Computed values

With PET-OMAD-S (machine-learned potential), we obtain for neutral V_{Zn} (9-fold site) in Zr2Zn3 (P4/mbm) (30-atom cell, Zr-rich) a formation energy of 1.05 eV.